First-principles data

Q: What does DFT (r2SCAN) give for the (10-10) surface of HfNbCSn in P6<sub>3</sub>mc, hexagonal (8.4 Å thin film)?
A: The mean distance to the nearest neighbour is 2.371 Å, the distance between the film's outermost nuclei is 7.470 Å and the shortest distance between two atoms is 2.120 Å.

Q: What does DFT (r2SCAN) give for the (100) surface of Pd<sub>7</sub>Ni<sub>5</sub> in C2/m, monoclinic (16.3 Å thin film)?
A: The mean distance to the nearest neighbour is 2.551 Å, the distance between the film's outermost nuclei is 14.82 Å and the shortest distance between two atoms is 2.511 Å.

Q: What does hybrid DFT (HSE06) give for the (010) surface of Ba<sub>2</sub>ThCu<sub>2</sub>S<sub>5</sub> in C2/m, monoclinic (8.1 Å thin film)?
A: The mean distance to the nearest neighbour is 2.497 Å, the distance between the film's outermost nuclei is 7.039 Å and the shortest distance between two atoms is 2.225 Å.

Q: What does DFT (r2SCAN) give for the (10-10) surface of PbSe in P63/mmc (7.3 Å film)?
A: The mean distance to the nearest neighbour is 2.885 Å, the distance between the film's outermost nuclei is 5.968 Å and the shortest distance between two atoms is 2.853 Å.

Q: What does DFT (r2SCAN) give for the (110) surface of NbNiAl<sub>2</sub> in P4/mmm, tetragonal (8.0 Å thin film)?
A: The mean distance to the nearest neighbour is 2.510 Å, the distance between the film's outermost nuclei is 6.177 Å and the shortest distance between two atoms is 2.382 Å.

Q: What does DFT (r2SCAN) give for the (001) surface of Ag2Cu3 in P4/nmm (16.4 Å film)?
A: The mean distance to the nearest neighbour is 2.592 Å, the distance between the film's outermost nuclei is 14.48 Å and the shortest distance between two atoms is 2.458 Å.

Q: What does DFT (r2SCAN) give for the (110) surface of TiTaNbIr in F-43m (13.4 Å film)?
A: The mean distance to the nearest neighbour is 2.693 Å, the distance between the film's outermost nuclei is 11.57 Å and the shortest distance between two atoms is 2.619 Å.

Task: estimate the DFT (r2SCAN) result for the (10-10) surface of Hf3C2N in P-3m1 (8.4 Å film).
Answer: mean distance to the nearest neighbour 2.149 Å, distance between the film's outermost nuclei 7.147 Å and shortest distance between two atoms 2.054 Å

Task: estimate the DFT (PBEsol) result for the (110) surface of AgAu<sub>3</sub>Sn in C2/c, monoclinic (9.1 Å thin film).
Answer: mean distance to the nearest neighbour 2.778 Å, distance between the film's outermost nuclei 8.077 Å and shortest distance between two atoms 2.714 Å

Q: What does HSE06+D3 give for a free-standing 2D crystal of HgGaTeI in P3m1, trigonal (1L)?
A: The mean distance to the nearest neighbour is 2.668 Å, the height between the outermost atoms is 5.501 Å and the lattice constant a is 4.145 Å.

Task: estimate the DFT (r2SCAN) result for the (100) surface of CaNi<sub>2</sub>In<sub>2</sub> in I4/mmm, tetragonal (6.5 Å thin film).
Answer: mean distance to the nearest neighbour 2.562 Å, distance between the film's outermost nuclei 4.591 Å and shortest distance between two atoms 2.248 Å

Q: What does hybrid DFT (HSE06) give for the (101) surface of Rb<sub>2</sub>TeBr<sub>4</sub>I<sub>2</sub> in I4/m, tetragonal (19.1 Å thin film)?
A: The mean distance to the nearest neighbour is 2.945 Å, the distance between the film's outermost nuclei is 16.70 Å and the shortest distance between two atoms is 2.685 Å.

Task: estimate the DFT (PBEsol) result for the (110) surface of Mg<sub>2</sub>Sc<sub>3</sub>Ni<sub>2</sub> in Cmmm, orthorhombic (10.8 Å thin film).
Answer: mean distance to the nearest neighbour 2.619 Å, distance between the film's outermost nuclei 10.18 Å and shortest distance between two atoms 2.355 Å

Q: What does DFT (PBEsol) give for a (010) slab of MoCr (parent-cubic {110} orientation, thickness of about 11 Å, with replacement of the outermost chromium by vanadium)?
A: The mean distance to the nearest neighbour is 2.547 Å, the height between the outermost atoms is 8.595 Å and the distance from a replaced site to the nearest atom of the rest of the film is 2.509 Å.

Task: estimate the hybrid DFT (HSE06) result for the (100) surface of In2Al3Sb5 in I-4m2 (6.7 Å film).
Answer: mean distance to the nearest neighbour 2.708 Å, distance between the film's outermost nuclei 5.098 Å and shortest distance between two atoms 2.659 Å

Task: estimate the DFT (r2SCAN) result for the (100) surface of Ni2HfGe2 in P4/nmm (7.5 Å film).
Answer: mean distance to the nearest neighbour 2.390 Å, distance between the film's outermost nuclei 6.121 Å and shortest distance between two atoms 2.277 Å

Task: estimate the DFT (r2SCAN) result for the (100) surface of Pd<sub>4</sub>Si in P4/nbm, tetragonal (11.0 Å thin film).
Answer: mean distance to the nearest neighbour 2.338 Å, distance between the film's outermost nuclei 9.936 Å and shortest distance between two atoms 2.258 Å

Task: estimate the DFT (PBEsol) result for the (001) surface of RuIr<sub>3</sub>Co in C2/m, monoclinic (10.1 Å thin film).
Answer: mean distance to the nearest neighbour 2.569 Å, distance between the film's outermost nuclei 8.158 Å and shortest distance between two atoms 2.543 Å

Task: estimate the DFT (r2SCAN) result for the (101) surface of TaV<sub>5</sub>W<sub>4</sub> in P4/mmm, tetragonal (9.0 Å thin film).
Answer: mean distance to the nearest neighbour 2.569 Å, distance between the film's outermost nuclei 8.296 Å and shortest distance between two atoms 2.496 Å

Q: What does DFT (r2SCAN) give for the (100) surface of YAsO in Imm2 (9.8 Å film)?
A: The mean distance to the nearest neighbour is 2.319 Å, the distance between the film's outermost nuclei is 8.068 Å and the shortest distance between two atoms is 2.182 Å.

Task: estimate the DFT (PBEsol) result for a (001) film of FeRh2Al8 (about 11 Å thick (on the ordered crystal's own axes), with In for the outermost Al).
Answer: mean distance to the nearest neighbour 2.502 Å, height between the outermost atoms 9.634 Å and distance from a replaced site to the nearest atom of the rest of the film 2.670 Å

Q: What does DFT (r2SCAN) give for the (10-11) surface of Ta5Nb2Co6 in R-3m (12.6 Å film)?
A: The mean distance to the nearest neighbour is 2.509 Å, the distance between the film's outermost nuclei is 11.86 Å and the shortest distance between two atoms is 2.369 Å.

Task: estimate the DFT (PBEsol) result for the (001) surface of Fe<sub>5</sub>Co<sub>6</sub>Si in Immm, orthorhombic (11.8 Å thin film).
Answer: mean distance to the nearest neighbour 2.375 Å, distance between the film's outermost nuclei 9.986 Å and shortest distance between two atoms 2.304 Å

Task: estimate the DFT (r2SCAN) result for the (100) surface of TaZn<sub>8</sub> in I4/mmm, tetragonal (12.3 Å thin film).
Answer: mean distance to the nearest neighbour 2.577 Å, distance between the film's outermost nuclei 10.96 Å and shortest distance between two atoms 2.529 Å